Simulation summary

| Compound | Space group | Method | Result |
|---|---|---|---|
| Sr2Mg5Ga3 | P-4m2 | DFT (r2SCAN) | average net Bader charge per Sr atom 1.30 e; average net Bader charge per Mg atom 0.29 e; average net Bader charge per Ga atom -1.35 e |
| Ta2Sr3O8 | C2/c | DFT (r2SCAN) | elastic constant C11 129 GPa; elastic constant C12 80.9 GPa; elastic constant C13 55.2 GPa; elastic constant C22 158 GPa; elastic constant C23 81.4 GPa; elastic constant C33 163 GPa |